Calculated properties

K2HgSiTe4 [I-42m], -0.75% uniaxial strain along [001] by PBE0 => V/N 33.7 A^3/atom